First-principles data

Zn2In2RhVO9 (C2/m) by HSE06 → net spin moment 0.00 Bohr magnetons per atom
BaGe₂O₅ (No. 64) by r2SCAN → phonon thermal conductivity κph in the direction where it is highest, from the Boltzmann equation with r2SCAN at 300 K 6.52 W/m·K